Simulation summary

- 2×1-reconstructed Si0.5Ge0.5(100) with one H on each dimer atom, modified by H-to-F replacement at 0.8 per nm², recoil ejection of SiF from the surface, kick along the outward normal to the group SiF as a whole, which has 2 Si-Si and 1 Si-Ge bonds to the surface and whose Si lies 1.57 Å below the highest atom, 1.22 nm² cell at 0 K, one trajectory after a recoil of 8.598 eV: r²SCAN molecular dynamics kinetic energy of the SiF along the normal (at 8.8 fs) 7.65 eV, kinetic energy of the SiF along the normal (at 19.3 fs) 5.40 eV, kinetic energy of the SiF along the normal (at 29.8 fs) 3.75 eV, kinetic energy of the SiF along the normal (at 44.8 fs) 2.78 eV, kinetic energy of the SiF along the normal (at 59.8 fs) 2.26 eV, kinetic energy of the SiF along the normal (at 77.8 fs) 1.72 eV